Simulation summary

Compound; Case; Method; Remark; Result
vacuum-separated ZrO2 (100) slab containing 6 cation planes and constructed from the nonpolar orthorhombic structure (space group Pbcn); hkl in the 5.0 × 5.6 × 5.2 Å cell setting, NH-for-O substitution at 1 per 29 Å² on each face; one-shot HSE06 on r2SCAN+rVV10 orbitals and geometries; "this method missed its lab check; the Pbcn crystal isn't quite a minimum; it may have no barrier to the lower form; sensitive to the arrangement of H; only metastable; the k-mesh can miss a band edge"; ionisation potential from the bulk valence band maximum averaged over the two faces 7.47 eV
NiI on Al-terminated Ni2Al3(10-11); -; RPBE//rev-vdW-DF2; the same calculation in rev-vdW-DF2 missed its lab check; formation energy E_f with respect to solid nickel and gaseous HI and H2 -2.35 eV
amorphous In-Zn-O with In:Zn = 5:1; "O atom (bonded to 3 In and 1 Zn; 3.42 Å from the defect) at an O vacancy (charge 0; the missing O was bonded to 3 In; nearest metals In at 1.6 Å, In at 1.7 Å, In at 2.0 Å and In at 3.8 Å)"; DFT (r2SCAN); "such values missed their lab check; a learned potential made the glass"; "electric quadrupole coupling constant C_Q of the O-17 nucleus 2.18 MHz; EFG tensor asymmetry 0.55"
α-Ge; pair made of substitutional indium and a vacancy, ground-state structure at each charge state q; DFT (r2SCAN); -; "Ω_rel for q = -2 with EF at the valence-band maximum -14.4 Å3; ΔV_rel (q = -2, EF = EC) -29.3 Å3; min. slope of formation energy vs. (001) biaxial tensile strain across orientational variants of the defect, q = -2, EF = VBM 64 meV/%; largest (most positive) strain derivative of the formation energy among defect orientations, (001) biaxial tension, charge state -2, Fermi level at the valence band maximum 94 meV/%; dE_f/dε for uniaxial stress ∥ [110] (ε > 0 in tension, q = -2, EF = E_VBM, min. over orientations) -50 meV/%; maximum strain derivative of the defect formation energy over orientations, uniaxial tension along [110], charge state -2, Fermi level at the VBM 112 meV/%"
pristine RuAl(110); Ru atom (bonded to 4 C, and to 2 Ru and 2 Al of the surface) of intact adsorbed (benzene)(1,3-cyclohexadiene)ruthenium, adsorbed at an areal density of 1.00/nm²; PBEsol ΔSCF on r2SCAN+rVV10 geometries; "not checked against measurements; partly dissociated, with a bond stretched by over 18%; at best metastable, as a reacted form is lower; less sure for a transition metal in a compound"; core-level Ru 3d5/2 binding-energy shift (relative to Ru bonded to 10 C in gaseous Ru(C6H6)(chd), after adding the adsorbate-free surface's work function) -1.11 eV
half-monolayer O on Mo(110), (2×1) structure with O in threefold-coordinated hollow sites; one impact of a neutral 35 eV Ar atom, incident along the normal, on a line that passes 0.97 Å from Mo 0.1 Å below the top and 1.70 Å from Mo at the top, slab at 0 K; r2SCAN molecular dynamics; "not checked against measurements; one trajectory, not a mean"; number of ruptured substrate bonds in the final configuration 0.00
bare Al(111) slab; O atom (bonded to H and C, and to Al of the surface) of intact adsorbed hexafluoroacetylacetone (enol), adsorbed at an areal density of 0.91/nm²; r2SCAN ΔSCF on r2SCAN+rVV10 geometries; its lab check passed, but had no case like this; O 1s binding energy (referenced to the Fermi level, calibrated to one measured line) 533.86 eV
unsaturated bond on a Si atom bonded to three N atoms, close to the interface of Si3N4 on the polar faces of Al0.25Ga0.75N; 5.1 Å into the amorphous Si3N4 from interface 2, the N face, (000-1), of Al0.25Ga0.75N against Si3N4, total charge 0, reaction: among the atoms of Si-H + NH3, a step that breaks Si-H, Si-H and N-H and forms Si-H, Si-H and H-N; RPBE; "one path at one site in one model; a more direct path may be much lower; not checked against measurements"; "forward activation energy 1.95 eV; Ea,rev 1.95 eV"
near-interfacial Cl_i defect in an a-Al2O3/a-InGa3Zn2O8 stack; 1.3 Å into the amorphous InGa3Zn2O8 from interface 2, bonded to 1 Ga + 1 In + 1 Zn at charge +1, bonded to 1 Ga + 1 Zn at charge -1, Fermi level at the VBM of amorphous InGa3Zn2O8, against Cl2 molecules; DFT (r2SCAN); "one site in one model; includes a wider rearrangement of the stack; the defect moves or rebonds away from this site; not converged with the cell's size; not checked against measurements"; E_form(q = +1) 0.02 eV
reaction IrO(Cp)* → Ir(Cp)* + O* on Ir(100); -; RPBE//rev-vdW-DF2; an adsorbate's ring lies on the surface, and has nearly left its metal; activation energy from the adsorbed reactant 0.84 eV
single Rh_Si defect 4.5 Å beneath the Si-terminated IrSi(011) surface; crystal axes b, a, c in order of increasing length; RPBE on rescaled rev-vdW-DF2 geometries; "the same calculation in rev-vdW-DF2 missed its lab check on pure metals; a whole plane shifted sideways, so it may depend on the slab's size"; substitution energy of Rh for Si relative to bulk Rh and bulk Si 2.90 eV
isolated Hf⁰–Tl⁰ atom pair; lowest-lying state found, measured from the free-atom dissociation limit; scalar-relativistic Hartree-Fock; not checked against measurements; "interatomic potential at 0.45 Å 7709.2 eV; interatomic potential at 0.5 Å 5404.7 eV; interatomic potential at 0.6 Å 2755.2 eV; interatomic potential at 0.7 Å 1523.2 eV; interatomic potential at 0.8 Å 881.8 eV; interatomic potential at 0.9 Å 529.3 eV"
amorphous In-Ga oxide (In:Ga = 1:5); "Ga atom (bonded to 5 O; 3.82 Å from the defect) at an O vacancy holding one H (charge +1; as H on metal; the missing O was bonded to 3 Ga; nearest metals Ga at 1.7 Å, Ga at 2.1 Å, Ga at 2.2 Å, Ga at 3.4 Å and Ga at 3.6 Å)"; LAK on r2SCAN geometries; "such values missed their lab check; a learned potential made the glass; the structure isn't a minimum in HSE06"; ⁷¹Ga quadrupole coupling constant (C_Q) -20.3 MHz
low-density amorphous InGaZnO4 (mass density 5.53 g/cm³) containing an H_i defect; site average; DD-PBE0 + transition-state theory with r2SCAN prefactors; "a learned potential made the glass; not checked against measurements"; "log₁₀ Γ (Γ in s⁻¹), minimum-barrier O-to-O proton hop, charge +1, T = 100 °C 4.3; log₁₀ Γ (Γ in s⁻¹), minimum-barrier O-to-O proton hop, charge +1, T = 250 °C 6.7"
nitrogen segregated at the Cu(111)∥Mo(110) coincidence interface; 1 solute per 1.11 nm², 10:8 surface unit cell match, twist angle 5.3°, Mo strain 0.3% and -1.7%; DFT (r2SCAN); "not checked against measurements; an idealized interface, with no sites tried inside the Mo"; ΔE_seg for the lowest-energy segregation site, bulk Cu interstitial reference (negative = attractive) -2.25 eV
amorphous In-Zn-O with In:Zn = 1:3; "Zn atom (bonded to 4 O; 3.15 Å from the defect) at interstitial H (charge -1; as H on metal; nearest metals Zn at 1.6 Å, Zn at 2.4 Å, Zn at 2.4 Å, Zn at 2.7 Å and Zn at 3.2 Å)"; DFT (r2SCAN); "such values missed their lab check; a learned potential made the glass; usually not the lowest form at this charge; includes a lasting rearrangement of the glass"; "⁶⁷Zn quadrupolar coupling constant C_Q 23.5 MHz; EFG tensor asymmetry 0.28"
tetragonal (P42/nmc) ZrO2 co-doped with 9.38 at.% Y and 9.38 at.% V (cation basis); zero stress, one Zr26Y3V3O64 special quasirandom structure (SQS); HSE06 on r2SCAN+rVV10 geometries; "not checked against measurements; the polar phase is strongly distorted"; "HOMO energy relative to the polar Pca2_1 phase, anion-aligned 0.03 eV; conduction band edge relative to that of the polar Pca21 phase, with levels aligned at the anions 0.18 eV"
amorphous In-Ga-O with In:Ga = 2:1; "O atom (bonded to 3 In and 1 Ga; 3.01 Å from the defect) at an O vacancy (charge +2; the missing O was bonded to 1 In and 2 Ga; nearest metals Ga at 2.1 Å, In at 2.2 Å, Ga at 2.6 Å, Ga at 2.8 Å and In at 3.6 Å)"; DFT (r2SCAN); "such values missed their lab check; a learned potential made the glass; includes a lasting rearrangement of the glass"; "electric quadrupole coupling constant C_Q of the O-17 nucleus -3.19 MHz; EFG tensor asymmetry 0.57"
wurtzite AlN; pair made of a substitutional scandium impurity at the aluminum site and the hydrogen interstitial, charge 0, spin 1/2, about Cs symmetry, nucleus: N with 4 Al at 1.89 to 1.93 Å and 1 H at 2.09 Å, 2.09 Å from the atom with the most spin, mean of 2 alike; hybrid DFT (HSE06); this charge is never the stable one; PAW-sphere p spin population of the atom 0.048 electrons
4H-SiC; pair made of a substitutional boron impurity at the silicon site and a substitutional phosphorus impurity at the silicon site, polytype 4H, total charge Q = 0, local symmetry Cs; RPBE at r2SCAN's lattice; the defect has a further local mode, which wasn't calculated; "average distance between the defect P atom and 4 neighboring C atoms 1.831 Å; average distance between the defect B atom and 3 neighboring C atoms 1.743 Å"
single-layer NbOI2-type NbOClBr in which Cl and Br occupy alternate bridge sites and each short metal pair straddles a bridging Cl; uniform polarization reversal at fixed lattice, at the transition state; r2SCAN+rVV10; not checked against measurements; "distance from 6-fold coordinated niobium to the nearest oxygen atom 1.82 Å; max. Nb-O distance (Nb CN = 6) 2.05 Å; distance from 6-fold coordinated niobium to the nearest chlorine atom 2.44 Å; max. Nb-Cl distance (Nb CN = 6) 2.45 Å; r(Nb–Br) at the 6-coordinate Nb site 2.67 Å"
isolated Cd atom on substrate-free 1H-MoTe2 single layer with a through-thickness Te divacancy, one Te atom missing from each face at the same lateral site; -; rev-vdW-DF2 on r2SCAN+rVV10 geometries; "the same calculation in r2SCAN+rVV10 missed its lab check; at its deepest site the atom has taken the place of one Mo, which it pushed off"; "E_ads at the most favorable site, referenced to the isolated atom, positive for binding 0.13 eV; most favorable site energy, adatom on the perfect sheet as reference 0.03 eV"
glassy GeSe2; reaction Se-Se + CH3OH → Se-OCH3 + H-Se of one molecule with one Se-Se bond, typical homopolar bond of 2.35 Å, target Se with 1 Se and 1 Ge neighbours, departing Se with 1 Se and 1 Ge neighbours, making 100° with the bond; PBE0-D3(BJ) on r2SCAN+rVV10 geometries; a learned potential made the glass; "calculated E_LUMO − E_HOMO at Γ for the starting cell without the molecule 2.59 eV; calculated zone-center band gap of the supercell with the intact molecule next to the reaction site 2.58 eV; calculated cell bandgap at the Γ point after the reaction 2.55 eV"
decomposition of surface-bound HCOOH to surface-bound COOH and hydrogen adatom on Pt(111); -; harmonic transition-state theory on RPBE//rev-vdW-DF2; -; "decadic logarithm of the forward rate coefficient in s⁻¹ at 200 °C 6.8; decadic logarithm of the forward rate coefficient in s⁻¹ at 300 °C 7.9; decadic logarithm of the forward rate coefficient in s⁻¹ at 400 °C 8.7; log10 kb (s⁻¹ per site, unit coverages) at 300 °C 5.3; log10 of the fraction of gas-phase collisions with the surface that lead to reaction at 300 °C -9.1"